Computed values

Cd5SSe4 [I-4m2, tetragonal], Bi on the Cd site (Bi(Cd)) (site 2 of 3), 1 out of 15 by DFT (r2SCAN) => lattice parameter along the a axis 4.307 angstrom, lattice constant c 30.94 angstrom, ⟨d_NN⟩ (dopant site, 4-fold coordination) 2.908 angstrom, relative change in mean atomic volume 2.056 %
distrontium cerate [Pbam, orthorhombic], (010) slab, thickness t = 10.3 Å by HISS+SOC => ionization energy 5.58 eV
Al2O3 [Pbcn], Mo substituting for Al, 12.5% Mo by evGW0@r2SCAN => calculated largest E_g near the Fermi energy 4.652 eV, calculated energy gap between occupied and unoccupied states 4.652 eV; vs measured: undoped Al2O3 (sapphire, R-3c): band gap 9.0 eV (300 K)
K2PdCd2Cl8 [C2/m, monoclinic] by DFT (PBEsol) => mass density 3.535 g/cm^3, average nearest-neighbor distance 2.483 angstrom, lattice parameter along the a axis 11.51 angstrom, b-axis length 6.524 angstrom, lattice constant c 9.037 angstrom, conventional unit cell angle β 106.4 deg
Co4Pd3Pt2Ni4 [Cm, monoclinic] by EAM (force field) => polycrystalline shear wave velocity 2.104 km/s, elastic-constant Debye temperature T_D 304.1 K
tantalum disilicide [P3112, trigonal], Ir on the Si site (Ir(Si)), 1 out of 18 by OFR2 (remark: doubtful: it includes the strain energy of another functional's geometry) => energy of substitution 1.05 eV
ScCoRhSn [Pmmm] by DFT-LDA (remark: doubtful: it includes the strain energy of another functional's geometry) => energy of mixing ΔE_mix (reference states: ScCo2Sn and ScRh2Sn, both in space group P4/mmm) 29.64 meV per atom
CsCuAs [C2/m, monoclinic], (010) slab, thickness t = 4.1 Å by DFT (PBEsol) => calculated band gap E_g 0.23 eV
BNbO4 [F-43m], (110) surface, 8.1 Å film by hybrid DFT (HSE06) => surface formation energy 2.25 J m⁻²
SiSb2Te4 [R-3m, rhombohedral], two-dimensional crystal, 1L nanosheet by r2SCAN+rVV10 => heat of formation 0.02 eV per atom
SrCaGe2N2 [P21/m, monoclinic] by N12 => V/N 16.7 Å³ per atom
Ti2NiB2 [P4/mbm, tetragonal], Pd on the Ni site (Pd(Ni)), 1 out of 8 by DFT (r2SCAN) => lattice parameter along the a axis 5.536 angstrom, lattice constant c 3.415 angstrom, ⟨d_NN⟩ (dopant site, 4-fold coordination) 2.278 angstrom, relative change in mean atomic volume 1.164 %
D019 Ti3Sn [P63/mmc, hexagonal], As on the Sn site (As(Sn)), 1 out of 6 by DFT (r2SCAN) => mean density of states in a window of roughly ±0.4 eV centred on E_F 1.093 states/eV per atom
Cs4RhO4 [C2/m], (010) surface, 9.9 Å film by DFT (r2SCAN) => average nearest-neighbor distance 2.318 angstrom, film thickness measured between the outermost atomic centers 9.126 angstrom, closest atom–atom distance 1.866 angstrom
Ta2RhC [R-3m, rhombohedral], Nb on the Ta site (Nb(Ta)), 1 out of 14 by mBEEF (remark: doubtful: it includes the strain energy of another functional's geometry) => energy of substitution 0.07 eV
Au3Ag5 [I-4m2, tetragonal] by HISS => calculated band gap E_g 0.00 eV